Simulation summary

Compound, Case, Method, Remark, Preferred charge state for a Fermi level at the valence band top of amorphous HfO2 [e], Stable defect charge for the Fermi level at the bottom of the conduction band of amorphous HfO2 [e]
O vacancy decorated with 2 F atoms near the amorphous HfO2/amorphous SiO2 interface, "in the amorphous HfO2, 2.0 Å away from interface 1", r2SCAN, one site in one model; shallow levels aren't counted, 2, 0.00